Calculated properties

We ran PBEsol on the band of the bend of OH bonded to two Al and Hf (the lower in wavenumber of 2 such; one mode per cell) at the reacting site after the step O-H* + HfI4 → O-HfI3* + HI on hydroxyl-covered (0001) face of alpha-Al2O3 with 15.3 bridged OH groups/nm² (simulation cell of 1.4 nm²) (remark: not checked against measurements; the product may have lower forms) and found that its per-cell infrared absorption intensity for light polarized normal to the surface is 63 km/mol.
We ran PBEsol on the band of the bend of OH bonded to Si (mixed with the motion of the slab's own bonds; Si-O stretch of OH bonded to Si; the higher in wavenumber of 2 such; 5 modes per cell) at the reacting site before the step O-H* + MoOCl4 → O-MoOCl3* + HCl on hydroxylated α-cristobalite SiO2(101) (single silanols, 4.9 OH/nm²) (simulation cell of 1.6 nm²) (remark: not checked against measurements; rough, from few k-points) and found that its infrared intensity per cell, sum of the two in-plane polarizations is 420 km/mol.
We ran r²SCAN+rVV10 on the band of the C-H stretch of CH2 bonded to C and N (mixed with the symmetric C-H stretch of CH3 bonded to N; the lower in wavenumber of 2 such; one mode per cell) at the reacting site after the step O-H* + Hf(NEtMe)4 → O-Hf(NEtMe)3* + HNEtMe on Ge(100)-(2×1), with one OH and one H on each dimer, and every OH on the same side of the row (1.3 nm² cell) (remark: not checked against measurements; this method's intensities are noisy on Si and Ge, and weak ones by twofold or more; the product may have lower forms) and found that its per-cell infrared absorption intensity for light polarized normal to the surface is 4.6 km/mol.
When the band of the scissor of SiH2 bonded to two Ge (one mode per cell) at the reacting site after the step SiH2(g) → SiH2* (at the two atoms of one dimer (bare Ge and bare Ge)) on bare Si(001)-2×1 (simulation cell of 2.4 nm²) is calculated with r²SCAN+rVV10 (remark: not checked against measurements; this method's intensities are noisy on Si and Ge, and weak ones by twofold or more; the product may have lower forms), the per-cell infrared absorption intensity for light polarized normal to the surface is 56 km/mol.
When the band of the symmetric N-H stretch of weakly hydrogen-bonded NH2 bonded to Si (3 modes per cell) at the reacting site before the step N-H* + Hf(OMe)4 → N-Hf(OMe)3* + MeOH on (0001) face of beta-Si3N4 carrying 6.0 NH2 sites and 6.0 NH sites per nm² (simulation cell of 1.5 nm²) is calculated with r²SCAN+rVV10 (remark: not checked against measurements), the per-cell infrared absorption intensity for light polarized normal to the surface is 0.0 km/mol.
When the band of the rock of CH3 bonded to N (the highest in wavenumber of 3 such; one mode per cell) at the reacting site after the step SiMe3(NMe2) → SiMe3* + NMe2* on adsorbate-free monoclinic HfO2(-111) (simulation cell of 1.3 nm²) is calculated with PBEsol (remark: not checked against measurements; the product may have lower forms; rough, from few k-points), the infrared intensity per cell, sum of the two in-plane polarizations is 3.6 km/mol.